DFT results

With DFT (r2SCAN), we obtain for YPdGa5 in P4/mmm a plasma frequency of 6.06 eV, a rms Fermi velocity of 8.87 ×10⁵ m/s, a resistivity times mean free path of 12.5 ×10⁻¹⁶ Ω m², a lowest plasma frequency of 4.39 eV, a highest plasma frequency of 6.74 eV and a resistivity times mean free path along best axis of 10.3 ×10⁻¹⁶ Ω m².